Task: estimate the r2SCAN+U result for Sr<sub>4</sub>TiMo<sub>3</sub>O<sub>12</sub> (P2/m).
Answer: electron mass (along [101]) 0.42 m_e and electron mass (along b) 3.4 m_e

Q: What does r2SCAN give for barite-type barium selenate?
A: The electron density of states mass is 0.57 m_e, the effective density of conduction states at 300 K is 1.1e+19 per cm³, the distance to the next conduction band is 0.68 eV, the hole mass is 5.7 m_e, the hole density of states mass is 8.4 m_e and the effective density of valence states at 300 K is 6.1e+20 per cm³.

Q: What does r2SCAN give for ordered MgIn<sub>1.5</sub>Ga<sub>0.5</sub> (Pmm2)?
A: The resistivity times mean free path along worst axis is 10.6 ×10⁻¹⁶ Ω m².

Q: What does r2SCAN give for Dy<sub>4</sub>Ir<sub>7</sub>Ge<sub>6</sub> (Im-3m)?
A: The nearest neighbours (Ir–Ge) is 2.57 Å and the nearest neighbours (Dy–Ir) is 2.95 Å.